## Sn$_{4}$GeCSi$_{10}$ (space group Pm, No. 6)
PBE results
DOS within ~0.4 eV of E$_{F}$: 0.082 states/eV per atom
E$_{mix}$ (ref. Sn$_{2}$GeSi$_{5}$ and Sn$_{2}$CSi$_{5}$, both R3m): 3.227 meV per atom

## Ga$_{4}$NAs$_{3}$ (space group Cm, No. 8)
r2SCAN results
DOS within ~0.4 eV of E$_{F}$: 0.051 states/eV per atom

## beta-diniobium nitride (space group P$\bar{3}$1m, No. 162)
TPSS results
DOS within ~0.4 eV of E$_{F}$: 0.406 states/eV per atom

## pyrite-type nickel disulfide
r2SCAN results
DOS within ~0.4 eV of E$_{F}$: 0.700 states/eV per atom

## PtCu$_{5}$ (space group Cmmm, No. 65)
r2SCAN results
DOS within ~0.4 eV of E$_{F}$: 0.318 states/eV per atom

## MgSnSb$_{2}$ (space group R3m, No. 160), copper on the magnesium site (Cu$_\text{Mg}$), 14.3% Cu
PBEsol results
DOS within ~0.4 eV of E$_{F}$: 0.274 states/eV per atom

## CaAl$_{2}$CGe (space group P3m1, No. 156), neutral calcium-site vacancy (V$_\text{Ca}$), 30-atom cell
PBE results
DOS within ~0.4 eV of E$_{F}$: 0.175 states/eV per atom

## ordered Hf$_{0.5}$Ti$_{1.5}$N (space group Amm2, No. 38), tin on the titanium site (Sn$_\text{Ti}$) (site 2 of 2), 16.7% Sn
PBEsol results
DOS within ~0.4 eV of E$_{F}$: 0.543 states/eV per atom